First-principles data

surface reaction Mo(PF3)4(ad) → Mo(PF3)3(ad) + PF3(ad) on Si-terminated MoSi2(10-11) (hexagonal phase); RPBE//rev-vdW-DF2; Ea from the adsorbed reactant 0.83 eV
otherwise adsorbate-free Si(001)-(2×1) capped by one monolayer of Ge, reaction GeH2* → GeH* + H* (decomposition of an adsorbed fragment; the group's H moves to a surface Ge atom that is two bonds from its site) bridging the two atoms of one dimer (Ge and Ge), A = 2.36 nm² per surface cell; transition-state theory on HSE06-D3(BJ)//r2SCAN+rVV10 (remark: r2SCAN+rVV10 missed its lab check on barriers; a lower path may exist; a state with two lone dangling bonds may have a lower, spin-polarized form); log10[k(400 °C)/s⁻¹] 4.7; log10[k(600 °C)/s⁻¹] 6.6; log10[k(800 °C)/s⁻¹] 7.8; log10[k(1000 °C)/s⁻¹] 8.6
gas-phase dissociation Si(vinyl)⁻ → Si⁻ + C2H3; ωB97M-V//ωB97X-D3(BJ) (remark: not checked against measurements); fragmentation energy at 0 K 3.21 eV
Br2 bound to hydroxylated α-Al2O3(0001), areal density of bridging OH 15.3/nm², molecularly adsorbed at 0.73 per nm²; r2SCAN+rVV10 (remark: not checked against measurements); adsorption energy E_ads (negative = exothermic) -0.78 eV
one Ni atom adsorbed on two epitaxial Ni monolayers constrained to the in-plane lattice of their Cu(100) substrate; transition-state theory on RPBE with PBEsol's prefactor (remark: not checked against measurements; the added element's arrangement is assumed; the prefactor is assumed, and may be tenfold off); single-path rate of place exchange between adatom and surface atom at 25 °C 17 s⁻¹; single-path rate of place exchange between adatom and surface atom at 100 °C 3200 s⁻¹; single-path rate of place exchange between adatom and surface atom at 250 °C 1.2e+06 s⁻¹; single-path rate of place exchange between adatom and surface atom at 400 °C 3.4e+07 s⁻¹
polar orthorhombic (Pca21) ZrO2 with La on 3.12% of the cation sites, Ga on 3.12% of the cation sites and compensating vacancies on 1.56% of the O sites, stress-free, one quasi-random Zr30LaGaO63 cell, single domain, axis 1 the long one and 3 along the polarization as counted from fluorite; DFT-HSE06 (remark: not checked against measurements); d33 -1.9 pm/V; d31 -3.6 pm/V; d32 -3.5 pm/V; d15 -3.5 pm/V; d24 6.3 pm/V; effective d33,f of a film clamped by its substrate, along c -3.96 pm/V
Zr5Al4 [P6_3/mcm], relaxed using the r2SCAN functional; DFT-r2SCAN; vF (Fermi-surface average) 3.17 ×10⁵ m/s
gaseous Te(NH2)2; PBE0-D3(BJ); Te-N bond length (central atom to ligand) 2.007 Å; IAO charge on the central Te 0.62 e; Bader charge of the central Te atom 0.92 e
gas-phase dissociative electron attachment e⁻ + SnMe(OMe)2 → SnMe(OMe) + OCH3⁻; B2GP-PLYP-D3(BJ)//ωB97X-D3(BJ) (remark: not checked against measurements); thermochemical threshold at 0 K 0.29 eV
C diffusion along the Σ11 (113)[1-10] symmetric tilt grain boundary in fcc Rh; RPBE (remark: the same calculation in r2SCAN missed its lab check); ΔE_sub of C relative to the most stable C state there 1.40 eV; energy of C in the interstitial position above its ground-state configuration there 0.00 eV
the gas-phase dissociation HfEt(NMe2)2⁺ (rearranged) → Hf(NMe2)2 + C2H5⁺; ωB97M-V//ωB97X-D3(BJ) (remark: not checked against measurements); fragmentation energy at 0 K 5.38 eV
the reaction chain-C6* → CCCC* + C2* on Al/Sc-terminated Al3Sc(111), chain-C6: a chain of bare carbon atoms; harmonic transition-state theory on r2SCAN+rVV10//rev-vdW-DF2 (remark: the same calculation in rev-vdW-DF2 missed its lab check on barriers); log₁₀ of the forward rate constant kf (s⁻¹) at 200 °C 1.3; log₁₀ of the forward rate constant kf (s⁻¹) at 300 °C 3.3; log₁₀ of the forward rate constant kf (s⁻¹) at 400 °C 4.8